BO adsorbed on the Si-terminated Mo₃Si(110) surface was studied in rev-vdW-DF2, where its shortest bond from adsorbate B to surface Mo equals 2.14 Å, its shortest bond from adsorbate B to surface Si equals 2.35 Å, its shortest bond from adsorbate O to surface Si equals 1.79 Å and its B-O bond length within the adsorbate equals 1.35 Å.
B₂H₆ on clean Mo(110) (coverage 0.89 per nm², reacted: split into B2H5 (on Mo) and H (on Mo), 2 B-H bonds opened) was studied in rev-vdW-DF2, where its shortest bond from adsorbate B to surface Mo equals 2.30 Å.